DFT results

Calculations on cubic FeNiGaAl (F-43m) with DFT (r2SCAN) yield an electrons per atom (filled shells, Ga 4p) of 2.5, a band centre from the Fermi level (filled shells, Ga 4p) of -4.27 eV, an electrons per atom (filled shells, Al 3p) of 2.3 and a band centre from the Fermi level (filled shells, Al 3p) of -4.37 eV.

Calculations on tetragonal CrPd14Sn (P4/mmm) with DFT (r2SCAN) yield an electrons per atom (filled shells, Cr 3d) of 4.8, a band centre from the Fermi level (filled shells, Cr 3d) of -1.79 eV, an electrons per atom (filled shells, Pd 4d) of 9.3, a band centre from the Fermi level (filled shells, Pd 4d) of -2.58 eV, an electrons per atom (filled shells, Sn 5s) of 1.3 and a band centre from the Fermi level (filled shells, Sn 5s) of -8.35 eV.

Calculations on BaZnGa2Si (Imm2) with DFT (r2SCAN) yield an electrons per atom (filled shells, Ga 4p) of 2.6, a band centre from the Fermi level (filled shells, Ga 4p) of -3.35 eV, an electrons per atom (filled shells, Si 3p) of 3.4 and a band centre from the Fermi level (filled shells, Si 3p) of -3.02 eV.

With r2SCAN+rVV10, we obtain for triclinic C16H12ClFN2 (P-1) an electrons per atom (filled shells, C 2p) of 2.7, a band centre from the valence band top (filled shells, C 2p) of -5.69 eV, an electrons per atom (filled shells, H 1s) of 0.7, a band centre from the valence band top (filled shells, H 1s) of -6.60 eV, an electrons per atom (filled shells, N 2p) of 3.6 and a band centre from the valence band top (filled shells, N 2p) of -5.21 eV.

With DFT (r2SCAN), we obtain for orthorhombic Ru3Al2Ge (Cmmm) an electrons per atom (filled shells, Ge 4p) of 2.6 and a band centre from the Fermi level (filled shells, Ge 4p) of -4.50 eV.

With DFT (r2SCAN), we obtain for TiAuZn (P63/mmc) an electrons per atom (filled shells, Ti 3d) of 3.0, a band centre from the Fermi level (filled shells, Ti 3d) of -1.77 eV, an electrons per atom (filled shells, Au 5d) of 9.6, a band centre from the Fermi level (filled shells, Au 5d) of -5.42 eV, an electrons per atom (filled shells, Zn 3d) of 9.9 and a band centre from the Fermi level (filled shells, Zn 3d) of -7.64 eV.

With DFT (r2SCAN), we obtain for monoclinic Ca3IrZn (P21/c) an electrons per atom (filled shells, Ir 5d) of 8.8, a band centre from the Fermi level (filled shells, Ir 5d) of -2.07 eV, an electrons per atom (filled shells, Zn 3d) of 10 and a band centre from the Fermi level (filled shells, Zn 3d) of -7.32 eV.

With DFT (r2SCAN), we obtain for La4IrPt3 (Pmm2) an electrons per atom (filled shells, La 5d) of 2.1, a band centre from the Fermi level (filled shells, La 5d) of -2.74 eV, an electrons per atom (filled shells, La 4f) of 0.2, a band centre from the Fermi level (filled shells, La 4f) of -2.35 eV, an electrons per atom (filled shells, Ir 5d) of 8.1 and a band centre from the Fermi level (filled shells, Ir 5d) of -2.20 eV.

With r2SCAN+U, we obtain for monoclinic Cu2MnCl6 (P21/c) an electrons per atom (filled shells, Cu 3d) of 9.4, a band centre from the valence band top (filled shells, Cu 3d) of -4.06 eV, an electrons per atom (filled shells, Mn 3d) of 5.2, a band centre from the valence band top (filled shells, Mn 3d) of -3.02 eV, an electrons per atom (filled shells, Cl 3p) of 5.5 and a band centre from the valence band top (filled shells, Cl 3p) of -2.75 eV.

With DFT (r2SCAN), we obtain for rhombohedral K2TlAl3F12 (R-3m) an electrons per atom (filled shells, K 3p) of 6.0, a band centre from the valence band top (filled shells, K 3p) of -11.69 eV, an electrons per atom (filled shells, Tl 6s) of 1.8, a band centre from the valence band top (filled shells, Tl 6s) of -1.51 eV, an electrons per atom (filled shells, Tl 6p) of 0.4 and a band centre from the valence band top (filled shells, Tl 6p) of -3.66 eV.

Calculations on Ti3Nb2Ge4 (Pnma) with DFT (r2SCAN) yield an electrons per atom (filled shells, Ge 4p) of 3.0 and a band centre from the Fermi level (filled shells, Ge 4p) of -3.58 eV.

Calculations on triclinic C15H12BF4N3O (P-1) with r2SCAN+rVV10 yield an electrons per atom (filled shells, O 2p) of 4.7, a band centre from the valence band top (filled shells, O 2p) of -3.41 eV, an electrons per atom (filled shells, N 2p) of 3.2, a band centre from the valence band top (filled shells, N 2p) of -5.83 eV, an electrons per atom (filled shells, F 2p) of 5.6 and a band centre from the valence band top (filled shells, F 2p) of -4.28 eV.

With DFT (r2SCAN), we obtain for La2YCoSn (P4/mmm) an electrons per atom (filled shells, La 5d) of 2.4, a band centre from the Fermi level (filled shells, La 5d) of -1.99 eV, an electrons per atom (filled shells, La 4f) of 0.3, a band centre from the Fermi level (filled shells, La 4f) of -1.43 eV, an electrons per atom (filled shells, Y 4d) of 1.8 and a band centre from the Fermi level (filled shells, Y 4d) of -1.74 eV.

Calculations on triclinic La3IrGa (P-1) with DFT (r2SCAN) yield an electrons per atom (filled shells, La 5d) of 2.1, a band centre from the Fermi level (filled shells, La 5d) of -1.85 eV, an electrons per atom (filled shells, La 4f) of 0.2, a band centre from the Fermi level (filled shells, La 4f) of -1.72 eV, an electrons per atom (filled shells, Ir 5d) of 7.9 and a band centre from the Fermi level (filled shells, Ir 5d) of -2.82 eV.

With DFT (r2SCAN), we obtain for tetragonal LiNpS2 (I41/amd) an electrons per atom (filled shells, Np 6d) of 2.0, an electrons per atom (filled shells, Np 5f) of 4.2, a band centre from the valence band top (filled shells, Np 5f) of -0.81 eV, an electrons per atom (filled shells, S 3p) of 4.7 and a band centre from the valence band top (filled shells, S 3p) of -3.55 eV.

Calculations on triclinic CoAm2(SO4)2(TeO3)2 (P-1) with r2SCAN+U yield an electrons per atom (filled shells, O 2p) of 4.9 and a band centre from the valence band top (filled shells, O 2p) of -4.34 eV.

With r2SCAN+rVV10, we obtain for orthorhombic BaHfSe3 (Cmcm) an electrons per atom (filled shells, Ba 5p) of 6.0, a band centre from the valence band top (filled shells, Ba 5p) of -12.87 eV, an electrons per atom (filled shells, Hf 5d) of 2.8, an electrons per atom (filled shells, Se 4p) of 4.9 and a band centre from the valence band top (filled shells, Se 4p) of -2.26 eV.

Calculations on orthorhombic monobasic potassium phosphate with DFT (r2SCAN) yield an electrons per atom (filled shells, O 2p) of 5.1 and a band centre from the valence band top (filled shells, O 2p) of -2.48 eV.

With r2SCAN+rVV10, we obtain for monoclinic TiNbSe4 (C2/m) an electrons per atom (filled shells, Ti 3d) of 2.7, a band centre from the Fermi level (filled shells, Ti 3d) of -2.96 eV, an electrons per atom (filled shells, Nb 4d) of 4.0, an electrons per atom (filled shells, Se 4p) of 4.4 and a band centre from the Fermi level (filled shells, Se 4p) of -3.32 eV.

Calculations on monoclinic SrPt2AlSn (P21/m) with DFT (r2SCAN) yield an electrons per atom (filled shells, Pt 5d) of 9.2, a band centre from the Fermi level (filled shells, Pt 5d) of -3.52 eV, an electrons per atom (filled shells, Al 3p) of 2.2, a band centre from the Fermi level (filled shells, Al 3p) of -3.25 eV, an electrons per atom (filled shells, Sn 5s) of 1.5 and a band centre from the Fermi level (filled shells, Sn 5s) of -7.86 eV.

With r2SCAN+rVV10, we obtain for trigonal FrRb3Na2Bi2 (P3m1) an electrons per atom (filled shells, Rb 4p) of 6.0, a band centre from the valence band top (filled shells, Rb 4p) of -12.27 eV, an electrons per atom (filled shells, Bi 6s) of 1.8, a band centre from the valence band top (filled shells, Bi 6s) of -9.15 eV, an electrons per atom (filled shells, Bi 6p) of 4.7 and a band centre from the valence band top (filled shells, Bi 6p) of -0.47 eV.

With r2SCAN+U, we obtain for tetragonal Pu4Cl5F4 (I4/m) an electrons per atom (filled shells, F 2p) of 5.5 and a band centre from the Fermi level (filled shells, F 2p) of -7.52 eV.

Calculations on Rb2XeF8 (Imm2) with DFT (r2SCAN) yield an electrons per atom (filled shells, Rb 4p) of 6.0, a band centre from the valence band top (filled shells, Rb 4p) of -7.13 eV, an electrons per atom (filled shells, Xe 5p) of 2.2, a band centre from the valence band top (filled shells, Xe 5p) of -6.78 eV, an electrons per atom (filled shells, F 2p) of 5.5 and a band centre from the valence band top (filled shells, F 2p) of -1.99 eV.

With r2SCAN+U, we obtain for triclinic Sr12Fe8O27 (P-1) an electrons per atom (filled shells, Fe 3d) of 5.6, a band centre from the Fermi level (filled shells, Fe 3d) of -6.08 eV, an electrons per atom (filled shells, O 2p) of 5.2 and a band centre from the Fermi level (filled shells, O 2p) of -2.64 eV.

Calculations on tetragonal RuInSn (P4/nmm) with DFT (r2SCAN) yield an electrons per atom (filled shells, Ru 4d) of 7.6, a band centre from the Fermi level (filled shells, Ru 4d) of -2.13 eV, an electrons per atom (filled shells, In 5s) of 1.1, a band centre from the Fermi level (filled shells, In 5s) of -5.98 eV, an electrons per atom (filled shells, In 5p) of 1.9 and a band centre from the Fermi level (filled shells, In 5p) of -3.76 eV.

Calculations on Pt2CuIn (P4/mmm) with DFT (r2SCAN) yield an electrons per atom (filled shells, In 5p) of 2.2 and a band centre from the Fermi level (filled shells, In 5p) of -4.66 eV.

With r2SCAN+U, we obtain for MgInNpCl6 (P-31c) an electrons per atom (filled shells, Cl 3p) of 5.5 and a band centre from the valence band top (filled shells, Cl 3p) of -3.15 eV.

With r2SCAN+rVV10, we obtain for rhombohedral La8Ir3PdTe4 (R-3m) an electrons per atom (filled shells, La 5d) of 2.0, a band centre from the Fermi level (filled shells, La 5d) of -2.67 eV, an electrons per atom (filled shells, La 4f) of 0.2, a band centre from the Fermi level (filled shells, La 4f) of -2.23 eV, an electrons per atom (filled shells, Ir 5d) of 8.1 and a band centre from the Fermi level (filled shells, Ir 5d) of -2.50 eV.

Calculations on monoclinic CsAcTiO4 (P21/m) with DFT (r2SCAN) yield an electrons per atom (filled shells, Cs 5p) of 5.9, a band centre from the valence band top (filled shells, Cs 5p) of -6.65 eV, an electrons per atom (filled shells, Ac 6d) of 1.1, a band centre from the valence band top (filled shells, Ac 6d) of -1.71 eV, an electrons per atom (filled shells, Ac 5f) of 0.4 and a band centre from the valence band top (filled shells, Ac 5f) of -1.19 eV.

Calculations on rhombohedral NaZr2AsTe2 (R-3m) with r2SCAN+rVV10 yield an electrons per atom (filled shells, Te 5s) of 1.7, a band centre from the Fermi level (filled shells, Te 5s) of -11.63 eV, an electrons per atom (filled shells, Te 5p) of 4.7 and a band centre from the Fermi level (filled shells, Te 5p) of -3.24 eV.

Calculations on orthorhombic Gd2Nb3Ge4 (Pnma) with DFT (r2SCAN) yield an electrons per atom (filled shells, Gd 5d) of 2.3, a band centre from the Fermi level (filled shells, Gd 5d) of -2.41 eV, an electrons per atom (filled shells, Gd 4f) of 7.0, a band centre from the Fermi level (filled shells, Gd 4f) of -4.84 eV, an electrons per atom (filled shells, Nb 4d) of 4.3 and a band centre from the Fermi level (filled shells, Nb 4d) of -1.98 eV.

Calculations on orthorhombic strontium dibromide (Pnma) with r2SCAN+rVV10 yield an electrons per atom (filled shells, Br 4p) of 5.8 and a band centre from the valence band top (filled shells, Br 4p) of -1.16 eV.